Simulation summary

formula, symmetry, system, functional, remark, result
rutile TiO2, P42/mnm, "Ti-site Hg, net spin 1 μB at charge +1 and 0 μB at charge 0", HISS + one-dimensional multiphonon theory with HSE06 coupling, "one charge is never the lowest (negative U); depends on the cell's size; the host also self-traps holes; other routes probably dominate; such values missed their lab check badly, and real capture can be far faster", "direct NMP hole capture cross section, 300 K, charge state 0 7.7e-19 cm²"
clean W(110), -, "P atom (in C4H10O2P; bonded to 2 O and C, and to W of the surface) of reacted BuPO3H2 (split into C4H10O2P (on W) and OH (on W)), coverage 0.67 per nm²", r2SCAN ΔSCF on r2SCAN+rVV10 geometries, not checked against measurements; other products may be lower, "core-level P 2p3/2 binding-energy shift (relative to P bonded to 3 O and C in gaseous BuPO3H2, after adding the adsorbate-free surface's work function) -2.51 eV; initial-state part of the P 2p3/2 shift (relative to P bonded to 3 O and C in gaseous BuPO3H2, after adding the adsorbate-free surface's work function) 0.72 eV; final-state (screening) part of the P 2p3/2 shift (relative to P bonded to 3 O and C in gaseous BuPO3H2, after adding the adsorbate-free surface's work function) -3.23 eV"
t-phase Hf0.5Zr0.5O2 (P42/nmc) with 12.5% Gd (cation-site basis) and 3.12% compensating O vacancies (O-site basis), -, "clamped to the polar phase's (001) plane at +2% biaxial strain, in its own lowest orientation, one quasi-random Hf14Zr14Gd4O62 cell", HSE06 on r2SCAN+rVV10 geometries, "not checked against measurements; the tetragonal cell is distorted, and is tetragonal only on average; 4f levels left out", "highest occupied electronic level measured from that of the polar Pca2_1 film, with energies lined up at the anions -0.02 eV; CBO with respect to the polar Pca21 film, aligned at the anions 0.34 eV"
elementary step CH3CH(CH3)OH(ad) → CH3CH(CH3)O(ad) + H(ad) on acac-modified Ir(111) (ligand density 3.1 nm⁻²), -, "1.61 nm² cell, acac: acetylacetonate", RPBE//rev-vdW-DF2, the layer has a lower arrangement that the search missed; the search may have missed a lower arrangement of the layer, transition-state energy relative to the gas-phase reactant 2.54 eV
substitutional Be on the Ti site in amorphous TiSi, -, mean over sites, PBEsol on r2SCAN geometries, not checked against measurements; a learned potential made the glass, E_f of the substitutional defect relative to bulk Be and bulk Ti 1.75 eV
HfO2, Pca21, "Y on Hf's site next to a vacancy of O, charge +2, spin 1/2, on the O site with 3 Hf at a mean 2.10 Å, about C1 symmetry, nucleus: O with 3 Hf at 2.03 to 2.18 Å, 4.95 Å from the atom with the most spin", HSE06, the electron may be partly the host's own, p-projected spin magnetization within the atom's PAW sphere 0.017 electrons
ordered Mg0.75Cd0.25Te, P-43m, "H interstitial, an ordered alloy", DD-RSH-CAM, "a lower state may be missing; spin-orbit coupling matters here, and is left out; this method missed its lab check", (1+/1−) CTL above the VBM 1.76 eV; (1+/1−) CTL below the CBM 1.59 eV
reaction Hf(CH3)2Cp2* → Hf(cyclo[CCHCHCHCH])(CH3)2(Cp)* + H* on Hf/N-terminated HfN(100), -, -, harmonic transition-state theory on rev-vdW-DF2, "this method missed its lab check on barriers; an adsorbed state has a lower form, perhaps behind a barrier; the saddle has no imaginary mode on a rigid slab", "log10(k_1/s⁻¹), forward step, T = 200 °C 5.8; log10(k_1/s⁻¹), forward step, T = 300 °C 6.7; log10(k_1/s⁻¹), forward step, T = 400 °C 7.4"